- Ti7VSi8 [Pmmm]: DFT-HSE06 density of states within about 0.4 eV of the Fermi level 0.434 states/eV per atom
- intermetallic SrPt₂ZnIn [I4̄m2], neutral V_Pt, supercell size: 25 atoms: HSE12s density of states within about 0.4 eV of the Fermi level 0.374 states/eV per atom
- D022 vanadium trialuminide [I4/mmm]: r2SCAN+SOC density of states within about 0.4 eV of the Fermi level 0.247 states/eV per atom
- intermetallic Mn₂CoGa [F4̄3m], Bi_Ga, substitution level 1/8: DFT-r2SCAN (remark: doubtful: the run may have ended in a false, metastable or unconverged electronic or spin state) density of states within about 0.4 eV of the Fermi level 0.370 states/eV per atom, spin polarisation near the Fermi level 11.56 %, net spin moment of the cell 66 μB, largest spin moment on one atom 3.734 μB
- calcium iridium copper germanide (Ca₂Ir₄CuGe₃) [C222], Si_Ge (4-fold site), substitution level 1/9: DFT-PBEsol density of states within about 0.4 eV of the Fermi level 0.397 states/eV per atom
- VRuRh4 [P2/m]: DFT-r2SCAN density of states within about 0.4 eV of the Fermi level 0.981 states/eV per atom, shear modulus (Hill average) 153.9 GPa, Young's modulus (Hill average) 390.1 GPa, Poisson's ratio (Hill average) 0.267, longitudinal speed of sound in a polycrystal 6.484 km/s, transverse speed of sound in a polycrystal 3.655 km/s
- intermetallic HfFe₅ [F4̄3m]: DFT-r2SCAN density of states within about 0.4 eV of the Fermi level 0.390 states/eV per atom, spin polarisation near the Fermi level -19.34 %, shear modulus (Hill average) 94.09 GPa, Young's modulus (Hill average) 237.5 GPa, elastic constant C11 275.4 GPa, elastic constant C12 111.8 GPa
- A15 niobium-germanium, Ti_Ge, substitution level 1/8: DFT-r2SCAN density of states within about 0.4 eV of the Fermi level 0.961 states/eV per atom
- Hf8C5N3 [R-3m], neutral Hf vacancy (next to 4 C and 2 N), 32-atom cell: DFT-HSE06 density of states within about 0.4 eV of the Fermi level 0.105 states/eV per atom
- intermetallic Ti₂Rh₉Cu [P4/mmm], neutral V_Rh (site 4 of 4), supercell size: 48 atoms: r2SCAN+SOC density of states within about 0.4 eV of the Fermi level 0.886 states/eV per atom
- Si₂CGe [Pmc2₁], neutral V_C (site 2 of 2), supercell size: 32 atoms: DFT-HSE06 density of states within about 0.4 eV of the Fermi level 0.127 states/eV per atom
- intermetallic Mn₂FePt₂Ni₇ [Cmmm], neutral Ni_Mn, supercell size: 24 atoms: DFT-r2SCAN density of states within about 0.4 eV of the Fermi level 0.658 states/eV per atom, spin polarisation near the Fermi level -48.05 %, net spin moment of the cell 29.92 μB, largest spin moment on one atom 3.800 μB
- cubic BaMoO₃: DFT-r2SCAN density of states within about 0.4 eV of the Fermi level 0.385 states/eV per atom
- Zr5Si3N [P63/mcm], Nb substituting for Zr (8-fold site), 1 in 20: DFT-HSE06 density of states within about 0.4 eV of the Fermi level 0.295 states/eV per atom
- intermetallic Ta₂Ru₃Pd₃ [Pmmm], Ag_Pd (next to 2 Pd, 6 Ru and 4 Ta), substitution level 1/12: DFT-r2SCAN density of states within about 0.4 eV of the Fermi level 0.681 states/eV per atom
- intermetallic Rh₃Al [P4/mbm], neutral V_Rh (13-fold site), supercell size: 32 atoms: DFT-HSE06 density of states within about 0.4 eV of the Fermi level 0.562 states/eV per atom
- intermetallic MgY₂Ag [Fm3̄m], Pt_Ag, substitution level 1/8: DFT-PBEsol density of states within about 0.4 eV of the Fermi level 0.974 states/eV per atom
- intermetallic Mg₃Zr₂ [R3̄m], Cd_Mg (next to 9 Mg and 3 Zr), x_Cd = 16.7%: DFT-HSE06 density of states within about 0.4 eV of the Fermi level 0.493 states/eV per atom
- WHfTe₂S₂ [Cm]: r2SCAN+rVV10 density of states within about 0.4 eV of the Fermi level 0.505 states/eV per atom, shear modulus (Hill average) 22.71 GPa, Young's modulus (Hill average) 57.17 GPa, Poisson's ratio (Hill average) 0.259
- D011 nickel trialuminide, Pb_Al (3-fold site), substitution level 1/24: DFT-HSE06 density of states within about 0.4 eV of the Fermi level 0.235 states/eV per atom
- ordered Zr₀.₂₅Ti₀.₇₅N [I4/mmm], C_N (next to 4 Ti and 2 Zr), substitution level 1/16: DFT-r2SCAN density of states within about 0.4 eV of the Fermi level 0.407 states/eV per atom
- zirconium titanium carbide (ZrTi₂C₃) [I4/mmm], Si_C (next to 2 Ti and 4 Zr), substitution level 1/15: DFT-PBEsol density of states within about 0.4 eV of the Fermi level 0.177 states/eV per atom
- V2Mo2Ge3Si5 [Amm2]: rev-vdW-DF2 density of states within about 0.4 eV of the Fermi level 0.364 states/eV per atom
- La4Ni3O8 [Fmmm], Cl substituting for O (site 1 of 3), 1 in 16: DFT-HSE06 density of states within about 0.4 eV of the Fermi level 0.038 states/eV per atom, spin polarisation near the Fermi level 93.54 %, largest spin moment on one atom 0.901 μB
- La₄GeAs₂ [I4̄2d], Al_As, substitution level 1/8: DFT-PBEsol density of states within about 0.4 eV of the Fermi level 0.785 states/eV per atom
- delafossite PdCoO2 [R-3m]: OFR2 density of states within about 0.4 eV of the Fermi level 0.246 states/eV per atom
- intermetallic Sr₃Pt [P312], Au_Pt, substitution level 1/6: HSEsol+SOC density of states within about 0.4 eV of the Fermi level 0.556 states/eV per atom
- Ti₂Ni₂GeSi [Pmc2₁]: HISS density of states within about 0.4 eV of the Fermi level 0.198 states/eV per atom
- Cu2GeS3 [Imm2], Na substituting for Cu, 10% Na: DFT-PBEsol density of states within about 0.4 eV of the Fermi level 0.149 states/eV per atom
- lanthanum zinc silicide (La₄Zn₃Si₅) [P6̄m2], In_Zn (site 2 of 2), substitution level 1/9: DFT-PBEsol density of states within about 0.4 eV of the Fermi level 0.439 states/eV per atom
- lanthanum scandium palladium oxide (La₂ScPdO₆) [C2/m], neutral V_O (3-fold site), supercell size: 30 atoms: OFR2 (remark: doubtful: the average over energy may be far from the value at the Fermi level itself, and can even change the other way) density of states within about 0.4 eV of the Fermi level 0.179 states/eV per atom
- LaIr2 [Fd-3m]: vdW-DF-cx density of states within about 0.4 eV of the Fermi level 0.706 states/eV per atom